DFT results

Si transport along the Σ9 (221) symmetric [1-10]-tilt grain boundary in face-centered cubic Cu by r2SCAN meta-GGA (remark: this method missed its lab check) -> substitutional Si energy relative to the most stable Si site there 0.00 eV, relative energy of the substitutional Si–vacancy pair on Cu sites, referenced to the most stable Si state there 0.54 eV, E(Si interstitial or interstitialcy) − E(most stable Si state there) 0.74 eV
Si diffusion along the Σ5 (310)[001] symmetric tilt grain boundary in bcc Mo by r2SCAN meta-GGA (remark: this method missed its lab check) -> substitutional Si energy relative to the most stable Si site there 0.00 eV, E(Si interstitial or interstitialcy) − E(most stable Si state there) 0.49 eV
Si lattice diffusion in face-centred cubic Al by r2SCAN meta-GGA (remark: this method missed its lab check) -> substitutional Si energy relative to the most stable Si site there 0.00 eV, relative energy of the substitutional Si–vacancy pair on Al sites, referenced to the most stable Si state there 0.66 eV